First-principles data

Within r²SCAN, single-layer NbOI2 with the NbOI2 structure (+4% uniaxial strain along the metal-oxygen chain axis, other axis clamped, relaxed from a polar start) (remark: not checked against measurements) is found to have an in-plane 2D stress along the metal–oxygen chain direction (positive = tensile) of 2.34 N/m and a 2D stress along the halide-bridging axis, tensile taken as positive of 0.18 N/m.